Computed values

Calculations on I4/mcm Ni$_{2}$B(110) deposited on I4/mmm Pt$_{2}$Si(101) with r²SCAN+rVV10 yield a work of separation of 4.34 J m⁻², a shortest distance across the interface of 2.30 Å and a Φ(film) − Φ(substrate) of -0.25 eV. Calculations on F$\bar{4}$3m AlSb(111)B deposited on P6$_{3}$/mmc WS$_{2}$(0001) with r²SCAN+rVV10 yield a work of separation of 0.45 J m⁻², a shortest distance across the interface of 2.40 Å and an interface dipole potential of 0.21 eV. With r²SCAN+rVV10, we obtain for F$\bar{4}$3m AlSb(110) deposited on P4$_{2}$/mnm MgF$_{2}$(110) a work of separation of 0.34 J m⁻², a shortest distance across the interface of 1.90 Å and an interface dipole potential of 0.49 eV. Calculations on I$\bar{4}$2m Cu$_{2}$HgSiTe$_{4}$(110) deposited on Pmc2$_{1}$ ScAlN$_{2}$(110) [wurtzite (10-10)] with r²SCAN+rVV10 yield a work of separation of 0.91 J m⁻², a shortest distance across the interface of 1.89 Å and an interface dipole potential of 1.09 eV. Calculations on F$\bar{4}$3m GaN(110) deposited on Fd$\bar{3}$m MgSc$_{2}$S$_{4}$(110) with r²SCAN+rVV10 yield a work of separation of 1.08 J m⁻², a shortest distance across the interface of 2.01 Å and an interface dipole potential of -0.02 eV. With r²SCAN+rVV10, we obtain for Pm$\bar{3}$m PbTiO$_{3}$(100) deposited on I4$_{1}$/amd TiO$_{2}$(112) a work of separation of 0.94 J m⁻², a shortest distance across the interface of 2.12 Å and an interface dipole potential of 0.54 eV. With r²SCAN+rVV10, we obtain for Pna2$_{1}$ ZnSiN$_{2}$(100) deposited on C2/c Nb$_{2}$O$_{5}$(001) a work of separation of 1.73 J m⁻², a shortest distance across the interface of 1.67 Å and an interface dipole potential of -0.32 eV. Calculations on Pm$\bar{3}$m CsPbF$_{3}$(100) deposited on I4/mmm Ba$_{2}$ZrO$_{4}$(001) with r²SCAN+rVV10 yield a work of separation of 0.71 J m⁻², a shortest distance across the interface of 2.30 Å and an interface dipole potential of 1.36 eV. Calculations on F-43m CdS(100) on F-43m CuI(100), fit 2 with r²SCAN+rVV10 yield a work of separation of 1.42 J m⁻², a minimum film–substrate interatomic distance of 2.22 Å and an interface dipole energy of 0.19 eV. Calculations on the CaWO$_{4}$(001)–Sb(0001) interface with r²SCAN+rVV10 (remark: this method failed a lab check: a work of adhesion's change between two substrates) yield a work of separation of 0.28 J m⁻² and a metal–substrate work of adhesion W$_{a}$ (not exceeding 2σ_metal) of 0.28 J m⁻². With r²SCAN+rVV10, we obtain for P4$_{2}$/mnm CoGa$_{3}$(100) deposited on I4$_{1}$/amd YSi$_{2}$(001) a work of separation of 2.54 J m⁻², a shortest distance across the interface of 2.22 Å and a Φ(film) − Φ(substrate) of -0.31 eV. Calculations on P6/mmm HfB$_{2}$(0001) deposited on R$\bar{3}$m Bi$_{2}$Se$_{3}$(0001) with r²SCAN+rVV10 (remark: this method failed a lab check: work of separation) yield a work of separation of 3.02 J m⁻². With r²SCAN+rVV10, we obtain for the Sc$_{2}$O$_{3}$(110)–Pt(111) interface (remark: this method failed a lab check: a work of adhesion's change between two substrates) a work of separation of 1.40 J m⁻², a metal–substrate work of adhesion W$_{a}$ (not exceeding 2σ_metal) of 1.40 J m⁻² and an angle of contact of 110 deg. With r²SCAN+rVV10, we obtain for the TiSi(210)–Cu(001) interface (remark: this method failed its lab check) a work of separation of 3.19 J m⁻², a metal–substrate work of adhesion W$_{a}$ (not exceeding 2σ_metal) of 3.19 J m⁻² and an angle of contact of 55 deg. With r²SCAN+rVV10, we obtain for Fddd TiSi$_{2}$(001) deposited on Fm$\bar{3}$m Rb$_{2}$PbCl$_{6}$(111) (remark: this method failed a lab check: work of separation) a work of separation of 1.90 J m⁻². Calculations on Fm$\bar{3}$m Cu(111) deposited on F$\bar{4}$3m GaP(111)B with r²SCAN+rVV10 (remark: this method failed a lab check: work of separation) yield a work of separation of 2.18 J m⁻². With r²SCAN+rVV10, we obtain for Pm$\bar{3}$m RuAl(110) deposited on I4/mmm La$_{2}$O$_{2}$Te(103) (remark: this method failed a lab check: work of separation) a work of separation of 1.50 J m⁻². With r²SCAN+rVV10, we obtain for the LaOCl(001)–Nb(110) interface (remark: this method failed a lab check: a work of adhesion's change between two substrates) a work of separation of 0.71 J m⁻², a metal–substrate work of adhesion W$_{a}$ (not exceeding 2σ_metal) of 0.71 J m⁻² and an angle of contact of 136 deg. With r²SCAN+rVV10, we obtain for Pnma NaMgF3(101) on Cmcm La3TaO7(100) a work of separation of 0.96 J m⁻², a shortest distance across the interface of 2.14 Å and an interface dipole potential of 1.76 eV. Calculations on P6422 TaSi2(10-10) on R-3m As(0001) with r²SCAN+rVV10 yield a work of separation of 1.52 J m⁻², a shortest distance across the interface of 2.42 Å and a Φ(film) − Φ(substrate) of -0.61 eV. Calculations on F$\bar{4}$3m CdSe(110) deposited on R$\bar{3}$m BaGeF$_{6}$(01$\bar{1}$2) with r²SCAN+rVV10 yield a work of separation of 0.31 J m⁻², a shortest distance across the interface of 2.32 Å and an interface dipole potential of 0.42 eV. Calculations on Fm-3m Ir2P(100) on Fm-3m HoTe(100) with r²SCAN+rVV10 yield a work of separation of 3.04 J m⁻², a shortest distance across the interface of 2.63 Å and a Φ(film) − Φ(substrate) of 1.82 eV. Calculations on P$\bar{6}$m2 NbN(10$\bar{1}$0) deposited on Fm$\bar{3}$m K$_{2}$SiF$_{6}$(111) with r²SCAN+rVV10 (remark: this method failed a lab check: work of separation) yield a work of separation of 0.31 J m⁻². Calculations on Pnma Ca2SiO4(010) on Pbcn Rh2O3(100) with r²SCAN+rVV10 yield a work of separation of 1.70 J m⁻², a shortest distance across the interface of 2.02 Å and an interface dipole potential of -1.24 eV.